Task: estimate the HISS result for Al on N's site in wurtzite AlN (space group P63mc) (net spin 1 μB at charge +3 and 0 μB at charge +2, in a metastable form at charge +2) (remark: one charge is never the lowest (negative U)).
Answer: mass-weighted displacement ΔQ between charge states +3 and +2 1.75 amu^½ Å and largest atomic displacement between the +3 and +2 charge states 0.17 angstrom

Q: What does rev-vdW-DF2 give for an ordered monolayer of the carboxylic acid C12H24O2 (R-COOH → RCOO* + ½ H2, R = undecyl) on unmodified rhodium (111) (grafting density 5.36 molecules/nm², 1 per simulation cell) (remark: this kind of calculation missed its lab check)?
A: The d_SAM (top uncoated-surface atom to top adsorbate atom, excl. H) is 16.7 angstrom.

Q: What does harmonic transition-state theory on r2SCAN+rVV10//rev-vdW-DF2 give for the reaction AlH3(N(CH3)3)* → AlH3* + N(CH3)3* on Ir(111) precovered with 3.1 acac per nm² (1.61 nm² cell, acac: acetylacetonate) (remark: the same calculation in rev-vdW-DF2 missed its lab check on clean surfaces' barriers; a bond is so stretched that an adsorbate may be little more than its pieces; the layer rearranges into a higher form than its reference, and a lower one may exist; an adsorbed state may be short-lived; it may split as it lands; the layer has a lower arrangement that the search missed; the barrier may be far too high, as the path may not begin at the reactant's lowest pose; the search may have missed a lower arrangement of the layer; only an estimate, as no saddle converged; may be too fast, as any rise to the separated fragments isn't counted)?
A: The log10 of the rate constant of the forward reaction in s⁻¹ at 200 °C is -3.5, the log10 of the rate constant of the forward reaction in s⁻¹ at 300 °C is -0.4 and the log10 of the rate constant of the forward reaction in s⁻¹ at 400 °C is 1.8.

Task: estimate the ωB97M-V/SMD//B3LYP-D4 result for the first intermediate in the aqueous cleavage of the Ge-O bond of Ge(OH)F2-OSiH3 (a cluster model of SiGe's oxide) by HCl (3 further explicit waters, etchant at 1 mol/L, its parts already together, associative path; at this point: adduct).
Answer: Wiberg index of the scissile Ge–O bond to the leaving group 0.68, IAO net charge q(Ge) of the central atom 1.66 e, leaving-oxygen IAO charge -0.96 e and Wiberg bond order of the new Ge–Cl bond 0.82

Q: What does binary-encounter-Bethe (BEB) theory on G0W0 levels//ωB97X-D3(BJ) give for gaseous SnMe2(iPr) (name: isopropyldimethyltin) (remark: not checked against measurements)?
A: The energy of the electron-impact ionisation cross-section maximum is 66 eV.

Task: estimate the DFT (PBEsol) result for the band of the skeletal bend at C bonded to three C and Ru (mixed with the skeletal bend at Ru bonded to five C and two Si; the lower in wavenumber of 2 such; one mode per cell) at the reacting site after the step Si-H* + Ru(EtCp)(dmpd) → Si-Ru(EtCp)* + Hdmpd (dmpd = 2,4-dimethylpentadienyl) on H-terminated Si(100)-(2×1) (one H per dimer atom) (1.2 nm² supercell) (remark: not checked against measurements; the product may have lower forms; rough, from few k-points).
Answer: in-plane infrared intensity Ix + Iy per cell 6.3 km/mol

Task: estimate the r2SCAN+rVV10 result for the reaction S-S + NH3 → S-NH2 + H-S of one molecule with one S-S bond in glassy GeS2 (at one 2.02 Å bond picked as typical, with the attacked S bonded to 1 S and 1 Ge, and the leaving S to 1 S and 1 Ge at an angle of 105° to the bond, in the product) (remark: a learned potential made the glass).
Answer: interatomic distance between the attacked and leaving sulfur atoms 3.15 angstrom, distance between the attacked S and the N of the molecule 1.67 angstrom, separation of the migrating hydrogen from the molecule-derived nitrogen 4.97 angstrom and interatomic distance between the departing S and the migrating H 1.36 angstrom

Q: What does BEEF-vdW on rev-vdW-DF2 geometries give for an ordered monolayer of the alcohol C10H5F17O (R-OH → RO* + ½ H2, R = 1H,1H,2H,2H-perfluorodecyl) on unmodified copper (111) (grafting density 3.04 molecules/nm², 1 per simulation cell) (remark: this kind of calculation missed its lab check; such changes were mostly too negative)?
A: The work function change upon coating is -0.08 eV.